Simulation summary

When ZnO (P63mc) with Hf on 1.39% of the Zn sites (5.9×10²⁰ cm⁻³) (periodic array of neutral dopants, at the undoped r2SCAN lattice, no spin-orbit coupling) is calculated with TASK on r2SCAN geometries (remark: not checked against measurements), the carrier group velocity at the Fermi surface divided by that of the pristine host band, corrected for the array's zone folding is 1, the Fermi-surface spectral weight of the unfolded band is 98 %, the contribution of hafnium orbitals to the band on the Fermi surface (FS) is 0.6 % and the replaced-atom character of the undoped band at the Fermi surface is 0.6 %. We ran LDA on CaSnO3 in its perovskite form (Pnma (No. 62), unstressed, pseudo-cubic axes ordered a ≤ b ≤ c) (remark: the same calculation in PBEsol on the r2SCAN+rVV10 structure missed its lab check) and found that its high-frequency dielectric constant along a is 4.27, its high-frequency dielectric constant along b is 4.32 and its high-frequency dielectric constant along c is 4.32. We ran optB88-vdW on rev-vdW-DF2 geometries on an ordered monolayer of the thiol C10H5F17S (R-SH → RS* + ½ H2, R = 1H,1H,2H,2H-perfluorodecyl) on clean ruthenium (0001) surface (2.27 molecules/nm², 1 per cell) (remark: not checked against measurements) and found that its SAM formation energy per molecule vs the unfunctionalized surface and gas-phase precursor (negative if exothermic) is -3.10 eV. We ran scalar-relativistic Hartree-Fock on an isolated pair of neutral B and Y atoms (lowest electronic state found, head-on collision, by centre-of-mass energy) (remark: not checked against measurements) and found that its internuclear separation at closest approach for E = 1000 eV is 0.3749 angstrom and its internuclear separation at closest approach for E = 3000 eV is 0.2275 angstrom.